Simulation summary

When the neptunium diarsenide (100) surface (space group #129) (3.9 Å film) is calculated with hybrid DFT (HSE06), the electron work function is 4.8 eV.
We ran hybrid DFT (HSE06) on the LaPdMnGe2 (100) surface (space group #119) (4.2 Å film) (remark: doubtful) and found that its electron work function is 3.7 eV.
We ran hybrid DFT (HSE06) on the PtPd3P (110) surface (space group #12) (10.6 Å film) and found that its electron work function is 4.6 eV.
We ran DFT (r2SCAN) on the Y5CuGa4 (110) surface (space group #123) (4.9 Å film) and found that its electron work function is 3.2 eV.
We ran DFT (LDA) on the ScPd2Cu (100) surface (space group #139) (6.0 Å film) (remark: doubtful) and found that its electron work function is 4.1 eV.
We ran rMS-RPBEl on the (10-11) surface of AlB2-type MgB2 (space group P6/mmm) (6.3 Å film) and found that its electron work function is 3.5 eV.
When the (10-10) surface of FeCo3Pd2 (space group P-3m1) (9.0 Å film) is calculated with DFT-PBEsol, the electron work function is 4.8 eV.
We ran N12 on the HfZr2MoC4 (11-20) surface (space group #160) (6.5 Å film) and found that its electron work function is 3.0 eV.
When the (001) surface of FrVTe2 (space group C2/c) (11.3 Å film) is calculated with DFT (r2SCAN), the electron work function is 4.1 eV.
When the Hf2Ni4ZnGa (11-20) surface (space group #164) (10.1 Å film) is calculated with r²SCAN+rVV10, the electron work function is 4.5 eV.
We ran DFT (LDA) on an isolated sheet of ordered Hf0.5Zr0.5S1.25Te0.75 (space group #6) (3 layers) (remark: doubtful) and found that its electron work function is 5.3 eV.
When the (10-10) surface of MgZrAl (space group P-62m) (6.8 Å film) is calculated with DFT-PBEsol, the electron work function is 3.9 eV.
We ran DFT (r2SCAN) on a (001) surface slab of Au3Cu2 (about 13 Å thick ({111} on the underlying tetragonal axes), with Zn for the outermost Au) and found that its electron work function is 4.6 eV.
We ran vdW-DF-C09 on the (001) surface of ReCr2O6 (space group P42/mnm) (9.0 Å film) and found that its electron work function is 3.8 eV.
We ran DFT-PBEsol on the Y3PtGa3Sn2 (10-10) surface (space group #189) (12.5 Å film) and found that its electron work function is 3.5 eV.
We ran DFT (r2SCAN) on the Ti2Ag (100) surface (space group #139) (4.4 Å film) and found that its electron work function is 3.7 eV.
We ran GAM on the (100) surface of LaRhGeO (space group P4/nmm) (6.2 Å film) and found that its electron work function is 3.3 eV.
When the (110) surface of Hf3GaN (space group Cmcm) (6.4 Å film) is calculated with HISS, the electron work function is 3.6 eV.
When the (001) surface of Ca2PtAs2 (space group C2/m) (9.6 Å film) is calculated with r²SCAN+SOC, the electron work function is 4.3 eV.
When the Ta5W4Pd (101) surface (space group #123) (12.7 Å film) is calculated with r²SCAN+SOC, the electron work function is 4.0 eV.
We ran DFT (r2SCAN) on a (10-10) surface slab of TaAu5 (about 13 Å thick ({11-20} on the underlying hexagonal axes)) and found that its electron work function is 5.2 eV.
When an isolated sheet of Cu2Sb2Se5 (space group #12) (1 layer) is calculated with r²SCAN+D3(BJ), the electron work function is 5.6 eV.
When a (001) film of Co2PtNi2 (about 8 Å thick ({110} on the underlying tetragonal axes), with Mn for the outermost Co) is calculated with DFT-PBEsol, the electron work function is 3.8 eV.
When the NbV4W5 (110) surface (space group #123) (6.5 Å film) is calculated with DFT-PBEsol, the electron work function is 4.9 eV.
When the (100) surface of ZrNbGa (space group P4/nmm) (9.6 Å film) is calculated with DFT (r2SCAN), the electron work function is 3.7 eV.
When the Ni2CuAl (110) surface (space group #47) (4.1 Å film) is calculated with optPBE-vdW, the electron work function is 4.8 eV.
We ran DFT-PBEsol on the PtTe5 (100) surface (space group #65) (6.2 Å film) and found that its electron work function is 4.8 eV.
When a (100) surface slab of Ca3Mg2Zn2 (about 11 Å thick (on the ordered crystal's own axes), with In for the outermost Mg) is calculated with HISS, the electron work function is 3.5 eV.
When the MgSc3Ru2 (110) surface (space group #123) (9.1 Å film) is calculated with optPBE-vdW, the electron work function is 4.0 eV.
When the YRh2B2C (100) surface (space group #139) (9.4 Å film) is calculated with SCAN+rVV10, the electron work function is 4.3 eV.
We ran DFT-PBEsol on a (110) film of Zr3NbPd2 (about 10 Å thick ({110} on the underlying cubic axes), with Cu for the outermost Pd) and found that its electron work function is 3.9 eV.
We ran hybrid DFT (HSE06) on a (101) surface slab of moly disilicide (about 12 Å thick, with As for the outermost Si) and found that its electron work function is 4.7 eV.